Relaxed structures from a DFT study of the aqueous cleavage of the Zr-O bond of Zr(OH)F2-OZr(OH)3 (a cluster model of ZrO2) by F⁻; 3 further explicit waters

They can include metastable forms and fragments. Learned potentials proposed many of the starting structures.

The reactants' complex (3 F, 10 H, 8 O and 2 Zr atoms, charge -1, singlet), relaxed in B3LYP-D4 in a continuum of water:
23
pbc="F F F"
O -2.655 -1.266 0.14
Zr -1.651 0.469 -0.138
O -2.761 1.781 0.932
O -2.462 0.927 -1.946
O -0.267 0.144 1.361
Zr 1.095 -1.122 1.817
O 1.045 -2.463 0.294
F 0.136 -2.297 3.129
F 2.365 -0.543 3.261
F 1.92 0.893 -1.564
O -0.1 2.162 -0.665
O -0.121 -0.754 -1.482
O 2.713 -0.111 0.583
H -2.435 -1.914 0.824
H -3.47 2.327 0.565
H -2.109 1.062 -2.834
H 1.781 -3.009 -0.017
H 0.754 1.776 -1.034
H 3.276 0.534 1.039
H 0.673 -0.185 -1.667
H 0.258 -1.506 -0.958
H 2.434 0.309 -0.306
H -0.421 2.786 -1.334

The products' complex (3 F, 10 H, 8 O and 2 Zr atoms, charge -1, singlet), relaxed in B3LYP-D4 in a continuum of water:
23
pbc="F F F"
O 0.699 -0.771 -3.736
Zr 0.386 -1.283 -1.832
O -1.49 -0.647 -1.652
O 1.838 -0.078 -1.007
O 0.331 -1.956 0.359
Zr -0.787 1.652 1.967
O -2.139 1.482 3.451
F 0.548 2.562 3.17
F -1.373 3.445 1.229
F -2.019 0.672 0.66
O 0.61 -3.279 -2.105
O 0.278 -0.137 2.157
O 0.661 1.932 0.198
H 1.379 -0.889 -4.411
H -1.75 -0.167 -0.834
H 2.546 0.257 -1.577
H -3.023 1.092 3.41
H 0.62 -3.651 -2.999
H -0.338 -2.618 0.593
H 1.135 1.17 -0.264
H 1.13 -0.149 2.615
H 0.303 -1.235 1.09
H 0.456 2.594 -0.48

An intermediate (3 F, 10 H, 8 O and 2 Zr atoms, charge -1, singlet), relaxed in B3LYP-D4 in a continuum of water:
23
pbc="F F F"
O 0.366 2.771 1.651
Zr -0.698 1.609 0.409
O -1.256 2.952 -0.994
O -1.6 0.055 -0.999
O 0.182 -0.215 1.231
Zr 0.959 -2.151 0.577
O -0.699 -2.318 -0.712
F 2.378 -1.863 2.003
F 1.84 -3.859 -0.025
F -0.156 -3.16 1.947
O -2.371 1.583 1.512
O 1.124 1.341 -0.965
O 1.958 -1.081 -0.912
H 1.274 3.099 1.62
H -0.951 3.065 -1.904
H -1.645 0.284 -1.939
H -1.435 -2.894 -0.46
H -3.219 1.137 1.385
H -1.27 -0.914 -0.936
H 1.038 1.657 -1.877
H 1.496 0.389 -1.012
H 2.262 -1.448 -1.754
H 0.424 -0.04 2.155

An intermediate (3 F, 10 H, 8 O and 2 Zr atoms, charge -1, singlet), relaxed in B3LYP-D4 in a continuum of water:
23
pbc="F F F"
O -1.678 -0.803 -0.04
Zr -0.679 0.773 -0.986
O -0.157 2.699 -1.367
O -1.426 0.43 -2.848
O 1.039 -0.193 -1.086
Zr 2.198 -1.437 -0.022
O 1.92 -0.198 1.657
F 4.007 -0.681 -0.453
F 2.384 -2.818 -1.51
F 2.873 -2.861 1.295
O -2.688 1.861 -0.29
O -0.123 1.295 1.236
O 0.209 -2.479 0.467
H -2.376 -0.721 0.624
H -0.401 3.527 -0.934
H -1.74 -0.436 -3.144
H 2.136 -0.467 2.56
H -2.653 2.821 -0.153
H -0.601 -1.873 0.334
H 0.13 2.221 1.367
H 0.694 0.738 1.497
H 0.117 -2.903 1.333
H -3.185 1.504 0.464

A reactant or product on its own (2 F, 4 H, 5 O and 2 Zr atoms, singlet), relaxed in B3LYP-D4 in a continuum of water:
13
pbc="F F F"
O 0.223 2.885 -0.393
Zr -0.241 1.01 -0.826
O 1.394 -0.092 -1.196
O -1.429 1.074 -2.418
O -1.069 0.024 0.686
Zr -0.503 -1.478 1.78
O 1.194 -1.95 0.912
F -1.767 -2.981 1.608
F -0.16 -0.904 3.635
H 0.489 3.248 0.464
H 2.247 0.237 -1.514
H -1.834 0.324 -2.876
H 1.455 -1.398 0.137
